N$_2$H$_4$* → NH$_2$NH* + H* on acac-precovered Ru(0001) (1.9 acac/nm²), 1.59 nm² cell, acac: acetylacetonate / harmonic transition-state theory on rev-vdW-DF2 (remark: this method missed its lab check on clean surfaces' barriers; the barrier may be far too high, as the path may not begin at the reactant's lowest pose; any barrier to entering the layer is left out) / log10(reaction probability per collision from the gas) at 300 °C, site blocking by the layer ignored: 0.0
loss of one Cl atom from adsorbed MoCl$_5$ to the Mo(110) surface, leaving MoCl$_4$* and Cl*, at a chlorine precoverage of 5.3 atoms per nm², slab cell with a surface area of 1.12 nm² / harmonic transition-state theory on rev-vdW-DF2 (remark: this method missed its lab check on clean surfaces' barriers; the layer rearranges into a higher form than its reference, and a lower one may exist; the barrier may be too low, as DFT didn't follow the whole path) / log10(reaction probability per collision from the gas) at 300 °C, site blocking by the layer ignored: 0.0
scission of surface-bound Al(CH$_3$)$_3$ into surface-bound Al(CH$_3$)$_2$ and CH$_3$ on Rh(111) predosed with Cl to 6.0 atoms/nm², slab cell with a surface area of 1.01 nm² / harmonic transition-state theory on RPBE//rev-vdW-DF2 (remark: the layer rearranges into a higher form than its reference, and a lower one may exist; may be too fast, as any rise to the separated fragments isn't counted) / log10(reaction probability per collision from the gas) at 300 °C, site blocking by the layer ignored: -9.9